DFT results

Task: estimate the r²SCAN result for CrN₂Ti₃ (space group Imma) (remark: doubtful).
Answer: average volume per atom 11.9 Å³ per atom